Computed values

* wurtzite AlN co-doped with Be (12.5% of cation sites) and Zr (12.5% of cation sites), zero stress, one Al₃₆Be₆Zr₆N₄₈ special quasirandom structure (SQS): r2SCAN+rVV10 effective coordination of N atoms 3.9, average bond distance of N to its bonded neighbors 1.899 Å
* layered hexagonal (held flat) Al0.67Sc0.33N with Y on 8.33% of the cation sites, clamped to the wurtzite phase's (0001) plane at +3% biaxial strain, one quasi-random Al28Sc16Y4N48 cell: r2SCAN+rVV10 effective coordination of N atoms 4.2, average bond distance of N to its bonded neighbors 2.009 Å
* wurtzite-type Al₀.₈₃Sc₀.₁₇N with yttrium substituted on 2.08% of the cation sites, zero stress, one Al₃₉Sc₈YN₄₈ special quasirandom structure (SQS): r2SCAN+rVV10 effective coordination of N atoms 3.8, average bond distance of N to its bonded neighbors 1.920 Å
* AlN with dual cation substitution by Zn (8.33%) and Si (8.33%) in the layered-hexagonal (h-BN-type) phase, layers held planar, epitaxially strained to the (0001) plane of the wurtzite phase at -2% biaxial strain, single Al₄₀Zn₄Si₄N₄₈ SQS: r2SCAN+rVV10 effective coordination of N atoms 3.2, average bond distance of N to its bonded neighbors 1.773 Å
* wurtzite-type Al₀.₈₃Sc₀.₁₇N with lanthanum substituted on 8.33% of the cation sites, zero stress, one Al₃₆Sc₈La₄N₄₈ special quasirandom structure (SQS): r2SCAN+rVV10 effective coordination of N atoms 3.6, average bond distance of N to its bonded neighbors 1.938 Å
* Ca-Hf codoped zincblende AlN with 12.5% and 12.5% of the cations replaced, respectively, zero stress, one Al₃₆Ca₆Hf₆N₄₈ special quasirandom structure (SQS): r2SCAN+rVV10 effective coordination of N atoms 3.6, average bond distance of N to its bonded neighbors 1.934 Å
* wurtzite AlN co-doped with Mg (8.33% of cation sites) and Zr (8.33% of cation sites), (0001) layer biaxially strained by -3%, one Al₄₀Mg₄Zr₄N₄₈ quasirandom cell, no configurational averaging: r2SCAN+rVV10 effective coordination of N atoms 3.9, average bond distance of N to its bonded neighbors 1.888 Å
* GaN in the NaCl (B1) structure containing 12.5% calcium and 12.5% titanium on the metal sites, zero stress, one Ga₃₆Ca₆Ti₆N₄₈ special quasirandom structure (SQS): r2SCAN+rVV10 effective coordination of N atoms 4.1, average bond distance of N to its bonded neighbors 2.033 Å
* layered h-Al₀.₇₅Sc₀.₂₅N (constrained flat) doped with 2.08 cat.% Zn and with O on 2.08% of the anion sites, zero stress, one Al₃₅Sc₁₂ZnN₄₇O special quasirandom structure (SQS): r2SCAN+rVV10 effective coordination of N atoms 4.6, average bond distance of N to its bonded neighbors 1.995 Å, effective coordination of O atoms 4.3, average bond distance of O to its bonded neighbors 2.044 Å
* layered hexagonal (held flat) Al0.67Sc0.33N with Ga on 16.7% of the cation sites, clamped to the wurtzite phase's (0001) plane at +1% biaxial strain, one quasi-random Al24Sc16Ga8N48 cell: r2SCAN+rVV10 effective coordination of N atoms 3.7, average bond distance of N to its bonded neighbors 1.936 Å
* wurtzite AlN co-doped with Sr (12.5% of cation sites) and Sn (12.5% of cation sites), zero stress, one Al₃₆Sr₆Sn₆N₄₈ special quasirandom structure (SQS): r2SCAN+rVV10 effective coordination of N atoms 3.5, average bond distance of N to its bonded neighbors 1.930 Å
* silicon-doped rocksalt Al₀.₇₅Sc₀.₂₅N, dopant site fraction 6.25%, compensating cation-vacancy site fraction 2.08%, zero stress, one Al₃₂Sc₁₂Si₃N₄₈ special quasirandom structure (SQS): r2SCAN+rVV10 effective coordination of N atoms 5.6, average bond distance of N to its bonded neighbors 2.059 Å
* layered hexagonal (held flat) GaN with Mg on 8.33% of the cation sites and Nb on 4.17% of the cation sites, stress-free, one quasi-random Ga42Mg4Nb2N48 cell: r2SCAN+rVV10 effective coordination of N atoms 3.7, average bond distance of N to its bonded neighbors 1.958 Å
* layered hexagonal (held flat) Al0.75Sc0.25N with Be on 12.5% of the cation sites and compensating vacancies on 4.17% of the N sites, stress-free, one quasi-random Al30Sc12Be6N46 cell: r2SCAN+rVV10 effective coordination of N atoms 4.4, average bond distance of N to its bonded neighbors 1.960 Å
* layered hexagonal Ga₀.₇₅Sc₀.₂₅N doped with 4.17 cat% Y, held flat, zero stress, one Ga₃₄Sc₁₂Y₂N₄₈ special quasirandom structure (SQS): r2SCAN+rVV10 effective coordination of N atoms 4.0, average bond distance of N to its bonded neighbors 2.028 Å
* germanium-doped wurtzite Al₀.₇₅Sc₀.₂₅N (18.8% of the cation sites) with 6.25% compensating cation vacancies, zero stress, one Al₂₄Sc₁₂Ge₉N₄₈ special quasirandom structure (SQS): r2SCAN+rVV10 effective coordination of N atoms 3.5, average bond distance of N to its bonded neighbors 1.918 Å